Calculated properties

## amorphous InGaZnO4, Zn atom (bonded to 5 O at 1.96 to 2.30 Å), defect-free, quenched sample 3
HSE06 on r²SCAN geometries results
remark: such values missed their lab check; a learned potential made the glass
quadrupole coupling C_Q of ⁶⁷Zn: 26.4 MHz